Calculated properties

BaSrMg4Ag6 in P6/mmm by HISS → computed E$_{g}$ 0.00 eV
ordered BaSe$_{0.8}$Te$_{0.2}$ in I4/m by r2SCAN+rVV10 → atomic volume 37.5 Å3/atom
Rh$_{4}$Sn$_{3}$Pb$_{5}$ in P-43m, uniaxial [110] strain of -1.2% by AM05 → ΔE vs. the undeformed cell 0.325 meV atom⁻¹, uniaxial stress (tension positive) -0.473 GPa
ScGa$_{2}$Al$_{3}$ in P-4m2 by r2SCAN+SOC → atomic volume 18.0 Å3/atom